Calculated properties

WAl5 (space group P6322), (10-12) surface, outer planes as cut: AlW/Al2/AlW/Al2 at depths of 0.0/0.5/1.0/1.5 Å
functional: r²SCAN+rVV10//rev-vdW-DF2
remark: not checked against measurements
work function: 4.34 eV